Relaxed structures from a DFT study of the aqueous cleavage of the Ga-O bond of GaF2(H2O)-OGa(OH)2(H2O) (a cluster model of Ga2O3) by OH⁻; 3 further explicit waters, hydrolysis

They can include metastable forms and fragments. Learned potentials proposed many of the starting structures.

The products' complex (2 F, 2 Ga, 13 H and 9 O atoms, charge -1, singlet), relaxed in B3LYP-D4 in a continuum of water:
26
pbc="F F F"
O 0.36 -1.082 -1.844
Ga -0.58 0.504 -2.192
O -1.216 0.642 -3.926
O 0.548 1.9 -1.693
O -2.055 0.375 -1.048
Ga -0.326 -1.167 1.996
O -0.922 0.576 2.231
F 1.128 -0.935 3.204
F -0.925 -2.655 2.892
O 0.972 -1.517 0.58
O 2.889 0.165 1.471
O -1.837 -1.537 0.633
O 1.021 2.107 0.974
H 1.174 -1.15 -2.366
H -1.952 -0.807 -0.08
H 0.825 2.044 0.003
H -2.897 0.39 -1.526
H -1.751 0.745 1.76
H -0.525 0.948 -4.532
H 1.792 -0.976 0.754
H 2.5 -0.155 2.313
H 2.317 0.947 1.254
H -1.76 -2.383 0.165
H 0.697 -1.34 -0.402
H 0.234 2.75 -2.038
H 0.289 1.612 1.417
